Simulation summary

Mg (space group No. 63) by GGA-PBE -> lattice constant a 3.202 Å, lattice constant b 5.516 Å, lattice constant c 5.181 Å, density 1.764 g/cm³, mean distance to the nearest neighbour 3.179 Å, mean distance from Mg to its 12 nearest neighbours 3.186 Å; vs measured: Mg (P63/mmc): density 1.74 g/cm³ (cast)
C (space group No. 166), nanosheet, 1-layer slab by rev-vdW-DF2 -> cleavage energy 0.3 J/m2
K4Na4AsPCl2 (space group No. 6), neutral phosphorus interstitial (P_i), 24-atom supercell by SCAN -> net spin moment of the cell 1 μB, largest spin moment on one atom 0.166 μB
HfSn3S4Se4 (space group Pm) by PBE+D3(BJ) -> mean spacing of the layers 5.948 Å
LiNbO3-type MgTiO3 (space group No. 161) by GGA-PBEsol -> elastic constant C33 266.6 GPa, elastic constant C44 74.50 GPa, highest zone-centre vibration of the computed cell 780.4 cm⁻¹, Poisson's ratio (Hill average) 0.289, longitudinal speed of sound in a polycrystal 8.533 km/s, transverse speed of sound in a polycrystal 4.648 km/s; vs measured: MgTiO3 (ilmenite structure, R-3): longitudinal speed of sound 8.38 km/s (polycrystal), transverse speed of sound 4.49 km/s (polycrystal)
Ca4ZnO5 (space group No. 87) by LDA -> theoretical widest gap near the Fermi level 2.894 eV, theoretical gap between filled and empty levels 2.894 eV
Pb (space group No. 225) by MACE-MPA-0 (machine-learned potential) -> bulk modulus 41 GPa; vs measured: bulk modulus 46 GPa (fcc, 298 K)
HgMnO3 (space group No. 221), silver atom occupying a mercury lattice site (Ag_Hg), 12.5% Ag substitution by r²SCAN (remark: doubtful) -> density of states within about 0.4 eV of the Fermi level 0.246 states/eV per atom, spin polarisation near the Fermi level 5.62 %
AuAg (space group R-3m), (10-11) surface, 5.0 Å film by EAM (force field) -> surface energy 1.0 J/m2
ZrHg3 (space group No. 221), copper atom occupying a zirconium lattice site (Cu_Zr), 1/8 substitution by PET-OMat-S (machine-learned potential) -> substitution energy 1.4 eV
BeFeCoSi (space group F-43m) by GGA-PBEsol -> bulk modulus 250 GPa
willemite-II Si3N4 (space group No. 220), neutral nitrogen vacancy (V_N), 28-atom supercell by HSE03 -> theoretical widest gap near the Fermi level 2.316 eV, theoretical gap between filled and empty levels 0.000 eV, net spin moment of the cell 1 μB, largest spin moment on one atom 0.097 μB; vs measured: undoped Si3N4 (amorphous): band gap 5.0 eV (298 K)